{"formula": "CrAs₂(100) surface", "sg": "C2/m, #12", "case": "15.3-Å-thick slab", "xc": "r²SCAN", "calculated band gap [eV]": 0.00}
{"formula": "Bi₂CuU(100) surface", "sg": "P4/nmm, #129", "case": "6.8-Å-thick slab", "xc": "HSE", "remark": "not the ground state", "calculated band gap [eV]": 0.00}